Calculated properties

r²SCAN predicts that Ru₃SiGe₄ in P3m1 ((0001) biaxial strain, ε = -0.75%) has a relative change in the (0001) interplanar spacing of 0.665 %.